Formula, Space group, Theory, Electron effective mass [m_e]
C14H18O6, P-1, r2SCAN+rVV10, 4.60